| formula | symmetry | theory | formation energy [eV/atom] |
|---|---|---|---|
| MoZrO4 | I41/amd | r²SCAN | -2.80 |
| ZnCd5O6 | C2/m | r²SCAN | -1.28 |
| SnAsTe3 | R3m | r2SCAN+D4 | -0.09 |
| InBa3As3 | Cmce | r2SCAN+rVV10 | -1.21 |